First-principles data

## AlSi4C4N [R3m]
DD-r2SCANH results
theoretical bandgap: 2.52 eV

## rhombohedral Li<sub>2</sub>CdPb [#160]
r2SCAN results
density ρ: 6.80 g/cm³
formation energy with respect to competing phases: 41 meV atom⁻¹
atomisation energy per atom: 2.02 eV atom⁻¹
density of states at the Fermi level: 0.29 per eV per atom

## LiBPO4F [Cc]
r2SCAN results
magnetic moment per atom: 0.00 μ_B/atom

## monoclinic Li<sub>8</sub>Sb<sub>2</sub>S<sub>7</sub> [#3]
r2SCAN results
formation energy from the elements: -1.10 eV atom⁻¹